First-principles data

gaseous ZnEt(NEtMe), name: ethyl(ethylmethylamido)zinc
functional: binary-encounter-Bethe (BEB) theory on G0W0 levels//ωB97X-D3(BJ)
remark: not checked against measurements
electron-impact ionization rate coefficient (Maxwellian electrons, kT = 2 eV): 7.4e-16 m³/s
electron-impact ionization rate coefficient (Maxwellian electrons, kT = 3 eV): 4.9e-15 m³/s
electron-impact ionization rate coefficient (Maxwellian electrons, kT = 5 eV): 2.9e-14 m³/s
electron-impact ionization rate coefficient (Maxwellian electrons, kT = 10 eV): 1.4e-13 m³/s

the gas-phase insertion ScCp2Cl + SiH2 → Sc(SiH2Cl)Cp2
functional: ωB97X-D3(BJ)
remark: the bond is only partly broken in the product
reaction entropy at 298 K and 1 bar: -170.1 J/(mol K)
zero-point contribution to the reaction enthalpy: 15.4 kJ/mol

alpha-quartz silica, pair made of F on the O site and Sn on the Si site, net spin 1 μB at charge 0 and 0 μB at charge -1, in a metastable form at charge 0
functional: hybrid DFT (HSE06)
remark: it has rearranged away from the named sites; such values missed their lab check
relaxation energy (charge 0, from the geometry of charge -1): 1.41 eV
relaxation energy (charge -1, from the geometry of charge 0): 1.59 eV

CNH2(a) → NH2(a) + C(a), Ti5Si3(0001), Si/Ti termination
functional: harmonic transition-state theory on RPBE//rev-vdW-DF2
remark: the program warned about an electronic state; a lower path, on which other bonds change too, may exist
log10 of the forward rate constant in s⁻¹ (200 °C): 1.5
log10 of the forward rate constant in s⁻¹ (300 °C): 3.6
log10 of the forward rate constant in s⁻¹ (400 °C): 5.1

bilayer of MoSiGeN4 (N-Ge-N-Mo-N-Si-N from the bottom) on WSi2N4 with its upper layer shifted 1/6 of the cell's long diagonal from AbBcBbA AbBcBbA stacking, sites lettered from the bottom, anions in capitals, strained to a common lattice, AbBcBbA BcCaCcB is at 1/3
functional: r2SCAN+rVV10
remark: not checked against measurements
energy relative to AbBcBbA BcCaCcB stacking: 42.74 meV per unit cell
interlayer spacing between the facing atomic planes: 3.195 Å
electrostatic potential step (vacuum above minus below): 591.2 mV

4H-silicon carbide, pair made of S on the C site and S on the C site, 4H polytype, charge 0, on the C site with 4 Si at 1.89 Å and the C site with 4 Si at 1.88 to 1.90 Å, atom: Si with 2 C at 1.81 Å, 2 S at 2.12 to 2.54 Å and 2 Si at 2.43 to 2.44 Å, 2.1 Å from the defect
functional: HSE06 ΔSCF on r2SCAN geometries
remark: such values missed their lab check; the frozen core may make Si's shifts 10 to 20% too large
core-level Si 2p binding-energy shift (relative to the same site in the perfect crystal): -0.82 eV
core-level Si 2p binding-energy shift (relative to the mean over Si's sites in the perfect crystal): -0.80 eV

the reaction MoCl5* + H* → MoCl4* + HCl* on Si-terminated Mo3Si(110) precovered with 14.8 H per nm², 1.35 nm² cell
functional: r2SCAN+rVV10//rev-vdW-DF2
remark: the same calculation in rev-vdW-DF2 missed its lab check on clean surfaces' barriers; the layer rearranges into a higher form than its reference, and a lower one may exist; only an estimate, as no saddle converged
activation barrier from the separately adsorbed reactants: 1.48 eV

wurtzite AlN with Li on 12.5% of the cation sites and V on 12.5% of the cation sites, stress-free, one quasi-random Al36Li6V6N48 cell, uniform polarization reversal through the layered hexagonal structure
functional: HSE06 on r2SCAN+rVV10 geometries
remark: not checked against measurements; a structure wasn't relaxed in its final electronic state; a structure has almost no gap, so the k-mesh may be too coarse; an electronic state is unsure
switching barrier: 64.4 meV per formula unit

bare TiN(100), one impact of a neutral 50 eV Ar atom, incident at 75° from the normal, on a line that passes 1.24 Å from N at the top and 1.97 Å from Ti 0.2 Å below the top, slab at 0 K, depths below the host's highest atom, negative above it
functional: r2SCAN molecular dynamics
remark: one trajectory, not a mean
kinetic energy of the slab (at 0.8 fs): 0.00 eV
kinetic energy of the slab (at 5 fs): 0.00 eV
kinetic energy of the slab (at 9.2 fs): 0.00 eV
kinetic energy of the slab (at 13.4 fs): 0.00 eV
kinetic energy of the slab (at 17.6 fs): 0.00 eV
kinetic energy of the slab (at 21.8 fs): 0.00 eV

GaP (gallium phosphide), pair made of O on the P site and O on the P site, charge +2, C2v symmetry, atom: the other of the defect's two O, with 3 Ga as neighbours
functional: DFT (r2SCAN)
on-site force constant (stiffest axis, with all other atoms held): 10.3 eV/Å²
on-site force constant (middle axis, with all other atoms held): 9.13 eV/Å²
on-site force constant (softest axis, with all other atoms held): 4.29 eV/Å²

surface reaction SiCl* + H* → HCl* + Si* on the Rh(211) surface
functional: r2SCAN+rVV10//rev-vdW-DF2
remark: the same calculation in rev-vdW-DF2 missed its lab check; a lower path, on which other bonds change too, may exist; the path's real top is probably higher; probably too high; only an estimate, as no saddle converged; the slab's lower magnetic state isn't used; a reactant or product has no intact minimum
activation barrier from the separately adsorbed reactants: 3.26 eV

AlN (0001) face with adsorbed fluorine (F/top-layer Al atomic ratio = 0.75), C atom (bonded to 2 H, C and Zn, and to Al of the surface; C-C 1.57 Å, C-Zn 1.96 Å, C-surface Al 2.20 Å) of intact adsorbed ZnEt2, coverage 1.00 per nm²
functional: PBEsol ΔSCF on r2SCAN+rVV10 geometries
remark: its lab check passed, but had no case like this; the slab has an unscreened polarization field; the slab's own field lowers the top's lines by roughly 0.55 eV against the substrate's; at best metastable, as a reacted form is lower; a bond of the surface opens
core-level C 1s binding energy (from the vacuum level of the adsorbate-free surface, calibrated to one measured line): 290.38 eV